methylated amorphous SiO2 as a model for SiOCH, with 2.8 Si–CH3 nm⁻² and 1.4 OH nm⁻², TiBr4 adsorbed on a full inhibitor layer of (dimethylamino)trimethylsilane (bound by SiMe3(NMe2) + H* → SiC3H9* + C2H7N; 0.7 per nm²), 1.45 nm² periodic slab model by transition-state theory on optB88-vdW//r²SCAN+rVV10 (remark: not checked against measurements; one patch of a glass that a learned potential made; the slab may have a lower form; with estimated vibrations) → 250 °C rate constant for desorption as the intact molecule, as log10(k/s⁻¹) 11.5, 400 °C rate constant for desorption as the intact molecule, as log10(k/s⁻¹) 12.7